hexagonal scandium oxysulphide (Sc2O2S) (P63/mmc, no. 194) by r2SCAN+D4 -> G 77 GPa, E 198 GPa